Calculated properties

diamond cubic Si in Fd-3m, Zn on Si's site next to interstitial F, net spin 1 μB at charge 0 and 0 μB at charge -1
functional: HISS
remark: such barriers missed their lab check, and real ones can be far lower
Marcus capture barrier (electron capture at charge 0): 0.36 eV
Marcus capture barrier (hole capture at charge -1): 0.15 eV

zinc-blende GaAs in F-43m, Be on Ga's site next to a vacancy of As, net spin 0 μB at charge 0 and 1 μB at charge -1, in a metastable form at charge 0
functional: hybrid DFT (HSE06)
remark: one charge is never the lowest (negative U); other motions may carry the capture; one vibration describes it poorly; such barriers missed their lab check, and real ones can be far lower
Marcus capture barrier (hole capture at charge -1): 0.26 eV

CdTe, vacant Cd site (VCd), net spin 0 μB at charge 0 and 1 μB at charge -1
functional: DFT (r2SCAN)
remark: the spin is unsure; one charge is never the lowest (negative U); one vibration describes it poorly; from an extrapolated curve; such barriers missed their lab check, and real ones can be far lower
Marcus capture barrier (electron capture at charge 0): 0.01 eV
classical capture barrier from the configuration-coordinate curves (hole capture at charge -1): 0.43 eV
Marcus capture barrier (hole capture at charge -1): 0.24 eV

zinc-blende Si<sub>0.5</sub>Ge<sub>0.5</sub>, germanium divacancy (VGe–VGe), an ordered alloy, net spin 0 μB at charge 0 and 1 μB at charge -1
functional: HISS
remark: the same atoms are lower as another defect; the spin is unsure; may be a broken-symmetry spin state; other motions may carry the capture; such barriers missed their lab check, and real ones can be far lower
Marcus capture barrier (electron capture at charge 0): 0.19 eV

monoclinic ZrO<sub>2</sub>, As on the O site (AsO), on the O site with 4 Zr neighbours at a mean 2.21 Å, net spin 0 μB at charge +5 and 1 μB at charge +4, in a metastable form at charge +5
functional: HISS
remark: it has rearranged away from the named sites; one charge is never the lowest (negative U); an unsure charge correction; the carrier changes its orbital on the way; one vibration describes it poorly; such barriers missed their lab check, and real ones can be far lower
Marcus capture barrier (electron capture at charge +5): 0.21 eV

α-quartz SiO<sub>2</sub> in P3<sub>2</sub>21, C on the O site complexed with a vacant O site (CO–VO), net spin 1 μB at charge +1 and 2 μB at charge 0
functional: hybrid DFT (HSE06)
remark: the spin is unsure; a lower electronic state was found; the carrier changes its orbital on the way; such barriers missed their lab check, and real ones can be far lower
Marcus capture barrier (electron capture at charge +1): 0.24 eV
Marcus capture barrier (hole capture at charge 0): 0.14 eV

tetragonal SrTiO<sub>3</sub>, Ni on the Ti site (NiTi), net spin 0 μB at charge 0 and 1 μB at charge -1
functional: HISS
remark: one charge is never the lowest (negative U); the carrier changes its orbital on the way; depends on the cell's size; may include a distortion of the host itself; such barriers missed their lab check, and real ones can be far lower
Marcus capture barrier (electron capture at charge 0): 0.54 eV
classical capture barrier from the configuration-coordinate curves (hole capture at charge -1): 0.01 eV
Marcus capture barrier (hole capture at charge -1): 0.02 eV

corundum (Al<sub>2</sub>O<sub>3</sub>), As on the O site (AsO), net spin 0 μB at charge +3 and 1 μB at charge +2, in a metastable form at charge +2
functional: DD-r2SCAN
remark: it has rearranged away from the named sites; one charge is never the lowest (negative U); such barriers missed their lab check, and real ones can be far lower
Marcus capture barrier (electron capture at charge +3): 0.86 eV
classical capture barrier from the configuration-coordinate curves (hole capture at charge +2): 1.80 eV
Marcus capture barrier (hole capture at charge +2): 1.55 eV

bixbyite In<sub>2</sub>O<sub>3</sub>, C on the O site complexed with a H interstitial (C<sub>O</sub>–H<sub>i</sub>), net spin 1 μB at charge +2 and 0 μB at charge +1
functional: DFT (r2SCAN)
remark: it has rearranged away from the named sites; one charge is never the lowest (negative U); the host also self-traps holes; from an extrapolated curve; such barriers missed their lab check, and real ones can be far lower
Marcus capture barrier (hole capture at charge +1): 0.11 eV

AlN, W on the Al site (WAl), net spin 1 μB at charge +2 and 2 μB at charge +1
functional: DD-r2SCAN
remark: such barriers missed their lab check, and real ones can be far lower
Marcus capture barrier (hole capture at charge +1): 0.98 eV

GaP, Rh on the Ga site (RhGa), net spin 1 μB at charge +1 and 0 μB at charge 0
functional: DD-r2SCAN
remark: the spin is unsure; a lower electronic state was found; the carrier changes its orbital on the way; such barriers missed their lab check, and real ones can be far lower
Marcus capture barrier (hole capture at charge 0): 0.11 eV

beta-Ga2O3 in C2/m, Ca on Ga's site next to a vacancy of Ga, on the Ga site with 4 O neighbours at a mean 1.84 Å and the Ga site with 6 O neighbours at a mean 2.00 Å, net spin 1 μB at charge -1 and 0 μB at charge -2
functional: HISS
remark: one charge is never the lowest (negative U); the host also self-traps holes; such barriers missed their lab check, and real ones can be far lower
Marcus capture barrier (hole capture at charge -2): 0.23 eV

m-HfO<sub>2</sub>, N on the O site complexed with N on the O site (NO–NO), on the O site with 4 Hf neighbours at a mean 2.20 Å and the O site with 4 Hf neighbours at a mean 2.20 Å, net spin 0 μB at charge 0 and 1 μB at charge -1, in a metastable form at charge 0
functional: hybrid DFT (HSE06)
remark: one charge is never the lowest (negative U); a lower electronic state was found; the carrier changes its orbital on the way; such barriers missed their lab check, and real ones can be far lower
Marcus capture barrier (electron capture at charge 0): 0.01 eV

ZnO, Sn on the Zn site complexed with a H interstitial (Sn<sub>Zn</sub>–H<sub>i</sub>), net spin 1 μB at charge +2 and 0 μB at charge +1
functional: HISS
remark: one charge is never the lowest (negative U); the pair isn't bound at some charges; such barriers missed their lab check, and real ones can be far lower
Marcus capture barrier (electron capture at charge +2): 0.26 eV
classical capture barrier from the configuration-coordinate curves (hole capture at charge +1): 0.07 eV
Marcus capture barrier (hole capture at charge +1): 0.05 eV

cubic diamond (C), substitutional Nb impurity (NbC), net spin 0 μB at charge +1 and 1 μB at charge 0
functional: DFT (r2SCAN)
remark: other motions may carry the capture; such barriers missed their lab check, and real ones can be far lower
Marcus capture barrier (electron capture at charge +1): 1.21 eV
Marcus capture barrier (hole capture at charge 0): 0.69 eV

hexagonal La2O3 in P-3m1, Ni on La's site, net spin 5 μB at charge +2 and 4 μB at charge +1
functional: DD-r2SCAN
remark: the same atoms are lower as another defect; the spin is unsure; one vibration describes it poorly; the host also self-traps holes; such barriers missed their lab check, and real ones can be far lower
Marcus capture barrier (hole capture at charge +1): 0.00 eV

β-Si<sub>3</sub>N<sub>4</sub> in P6<sub>3</sub>/m, Al on the Si site complexed with a vacant N site (AlSi–VN), on the N site with 3 Si neighbours at a mean 1.73 Å, net spin 0 μB at charge 0 and 1 μB at charge -1
functional: HISS
remark: such barriers missed their lab check, and real ones can be far lower
Marcus capture barrier (electron capture at charge 0): 0.34 eV
Marcus capture barrier (hole capture at charge -1): 1.76 eV

MgO, Pd on the Mg site (PdMg), net spin 0 μB at charge +2 and 1 μB at charge +1
functional: DFT (r2SCAN)
remark: the carrier changes its orbital on the way; such barriers missed their lab check, and real ones can be far lower
Marcus capture barrier (electron capture at charge +2): 2.02 eV
classical capture barrier from the configuration-coordinate curves (hole capture at charge +1): 0.00 eV
Marcus capture barrier (hole capture at charge +1): 0.01 eV

rutile TiO<sub>2</sub>, Mn on the Ti site (MnTi), net spin 3 μB at charge 0 and 4 μB at charge -1
functional: DFT (r2SCAN)
remark: depends on the cell's size; such barriers missed their lab check, and real ones can be far lower
Marcus capture barrier (electron capture at charge 0): 0.00 eV

GaN, Mg on the Ga site complexed with a vacant N site (MgGa–VN), net spin 0 μB at charge +2 and 1 μB at charge +1
functional: hybrid DFT (HSE06)
remark: one charge is never the lowest (negative U); such barriers missed their lab check, and real ones can be far lower
Marcus capture barrier (electron capture at charge +2): 0.58 eV
classical capture barrier from the configuration-coordinate curves (hole capture at charge +1): 0.00 eV
Marcus capture barrier (hole capture at charge +1): 0.00 eV

rhombohedral LaAlO3 in R-3c, interstitial H, net spin 1 μB at charge 0 and 0 μB at charge -1
functional: DFT (r2SCAN)
remark: one charge is never the lowest (negative U); other motions may carry the capture; one vibration describes it poorly; such barriers missed their lab check, and real ones can be far lower
Marcus capture barrier (hole capture at charge -1): 0.12 eV

4H-SiC, Sc on the Si site complexed with a vacant Si site (ScSi–VSi), on the hexagonal site of Si and the quasi-cubic site of Si, net spin 3 μB at charge -2 and 2 μB at charge -3
functional: hybrid DFT (HSE06)
remark: the same atoms are lower as another defect; the spin is unsure; the pair isn't bound at some charges; such barriers missed their lab check, and real ones can be far lower
Marcus capture barrier (electron capture at charge -2): 0.02 eV

hafnon (HfSiO<sub>4</sub>), Ni on the Hf site (NiHf), net spin 3 μB at charge -1 and 2 μB at charge -2
functional: DD-r2SCAN
remark: a real capture probably passes through an excited state; such barriers missed their lab check, and real ones can be far lower
Marcus capture barrier (hole capture at charge -2): 0.37 eV

InGaZnO4 in P2/m, W on In's site next to a vacancy of Ga, with its cations ordered, on the In site with 6 O neighbours at a mean 2.19 Å, net spin 2 μB at charge +2 and 1 μB at charge +1
functional: DD-r2SCAN
remark: such barriers missed their lab check, and real ones can be far lower
Marcus capture barrier (electron capture at charge +2): 0.50 eV
Marcus capture barrier (hole capture at charge +1): 0.00 eV

zinc-blende ZnS in F-43m, S on Zn's site, net spin 1 μB at charge +1 and 0 μB at charge 0
functional: HISS
remark: other motions may carry the capture; the carrier changes its orbital on the way; such barriers missed their lab check, and real ones can be far lower
Marcus capture barrier (electron capture at charge +1): 2.22 eV

Ge, substitutional N impurity complexed with an O interstitial (N<sub>Ge</sub>–O<sub>i</sub>), net spin 0 μB at charge +1 and 1 μB at charge 0
functional: DD-r2SCAN
remark: other motions may carry the capture; the carrier moves to other atoms on the way, and a lower barrier may exist; such barriers missed their lab check, and real ones can be far lower
Marcus capture barrier (electron capture at charge +1): 0.09 eV

HfZrO4 in Pc, vacancy of O next to a vacancy of Zr, on the O site with 1 Hf + 2 Zr neighbours at a mean 2.11 Å, net spin 1 μB at charge -1 and 0 μB at charge -2
functional: hybrid DFT (HSE06)
remark: one charge is never the lowest (negative U); the carrier changes its orbital on the way; such barriers missed their lab check, and real ones can be far lower
Marcus capture barrier (electron capture at charge -1): 1.46 eV

bixbyite Y<sub>2</sub>O<sub>3</sub>, Ti on the Y site (TiY), on the Y site with 6 O neighbours at a mean 2.28 Å, net spin 0 μB at charge +1 and 1 μB at charge 0
functional: DFT (r2SCAN)
remark: such barriers missed their lab check, and real ones can be far lower
Marcus capture barrier (electron capture at charge +1): 0.02 eV

InP, Os on the In site (OsIn), net spin 0 μB at charge +1 and 1 μB at charge 0
functional: hybrid DFT (HSE06)
remark: such barriers missed their lab check, and real ones can be far lower
Marcus capture barrier (electron capture at charge +1): 0.04 eV
classical capture barrier from the configuration-coordinate curves (hole capture at charge 0): 1.13 eV
Marcus capture barrier (hole capture at charge 0): 0.97 eV

rutile SnO<sub>2</sub>, Mg on the Sn site (MgSn), net spin 3 μB at charge +1 and 2 μB at charge 0
functional: hybrid DFT (HSE06)
remark: the same atoms are lower as another defect; the spin is unsure; from an extrapolated curve; such barriers missed their lab check, and real ones can be far lower
Marcus capture barrier (hole capture at charge 0): 0.08 eV